{"formula": "reaction Ru(CH2CHCH2)2(cod)* → Ru(CH2CHCH2)2* + cod* on Ru(0001) precovered with 7.5 O per nm²", "case": "1.59 nm² cell, cod: 1,5-cyclooctadiene", "xc": "RPBE//rev-vdW-DF2", "remark": "the clean surface's value is doubtful; it binds differently on the clean surface", "transition-state energy relative to that on the clean surface, both referenced to the gas phase [eV]": -0.08}
{"formula": "the reaction Ir(cyclo[CCH2CH2CHCHCH2CH2CH])(MeCp)* → Ir(MeCp)* + cyclo[CCH2CH2CHCHCH2CH2CH]* on Ir(111) precovered with 3.7 N per nm²", "case": "1.61 nm² cell", "xc": "rev-vdW-DF2", "remark": "this method missed its lab check on clean surfaces' barriers; DFT didn't follow the whole path; the clean surface's cell may differ in width; the clean surface's value is doubtful", "transition-state energy relative to that on the clean surface, both referenced to the gas phase [eV]": 0.83}
{"formula": "surface step Rh(acac)(CO)₂* → Rh(acac)(CO)* + CO* on O-precovered Rh(211) (7.9 O/nm²)", "case": "1.78 nm² cell, acac: acetylacetonate", "xc": "RPBE//rev-vdW-DF2", "remark": "it binds differently on the clean surface", "transition-state energy relative to that on the clean surface, both referenced to the gas phase [eV]": 4.02}